DFT results

compound, theory, work of separation [J/m^2], shortest nearest-neighbour distance across the interface [Å], interface dipole [eV]
orthorhombic germanium selenide (100) deposited on orthorhombic copper antimony disulfide (001), r²SCAN+rVV10, 0.439, 2.44, -0.185